Calculated properties

crystal & symmetry & system & functional & C-C bond distance at the defect site [angstrom] \\
\hline
4H-SiC & P63mc & S on C's site next to interstitial C, 4H polytype, charge +1, C1 symmetry & PBEsol at r2SCAN's lattice & 1.413 \\